Computed values

| Compound | Space group | System | Theory | Remark | Result |
|---|---|---|---|---|---|
| InAlO3 | R3c, #161 | neutral H_{i}, 40-site supercell, all Δμ = 0 relative to the elemental phases | DFT (PBE) | - | defect formation enthalpy ΔH_f 1.86 eV |
| Sb2SSeTe | R3m, #160 | sheet, 1 layer thick | r²SCAN+D4 | doubtful | E_vac − E_VBM 5.63 eV |
| ScSb3SeTe5 | Cm, #8 | - | PBE+D3(BJ) | - | mean interlayer distance 9.897 Å |
| MoNbS2Se2 | P-6m2, #187 | Sb_{Nb}, 1-in-4 replacement | RPBE | doubtful | average DOS within approximately ±0.4 eV of the Fermi level 0.275 states/eV per atom |
| Cu2InAlO4 | Pnnm | neutral Cu vacancy, 32-atom cell | DFT (PBE) | doubtful | M_tot per cell 0.421 Bohr magnetons; largest local spin magnetic moment μ_spin 0.140 Bohr magnetons |
| layered lithium niobite | - | (11-20) surface plane, film thickness 7.2 Å | DFT (PBE) | - | electron affinity χ 2.62 eV |
| Al2Zr3Hf3N2 | Amm2, #38 | Ga_{Al} (site 1 of 2), 16.7% Ga doping | DFT (PBE) | - | average DOS within approximately ±0.4 eV of the Fermi level 0.521 states/eV per atom |
| Zn2SeTe | P2, #3 | - | DFT (PBEsol) | - | mean bond length at the Te site for 4-fold coordination 2.641 Å |
| Zn2SiGeN4 | Pc, #7 | - | DFT (PBEsol) | - | direction-averaged hole mass m_h (harmonic mean) 1.062 m₀; ΔH_mix relative to ZnGeN2 (Pna21) and ZnSiN2 (Pna21) 2.417 meV atom⁻¹ |
| TiBeB | P-6m2, #187 | (11-20) surface plane, film thickness 8.2 Å | DFT (LDA) | - | work function φ 4.50 eV |
| CsCl-type CuY | - | neutral V_{Cu}, Y-rich environment, 32 atoms per supercell | PET-MAD-S 1.6 (machine-learned potential) | - | defect formation enthalpy ΔH_f 0.51 eV |
| AgAuMg6 | P4/mmm, #123 | neutral V_{Ag}, 32-site supercell, all Δμ = 0 relative to the elemental phases | PET-OMat-S (machine-learned potential) | - | defect formation enthalpy ΔH_f 1.15 eV |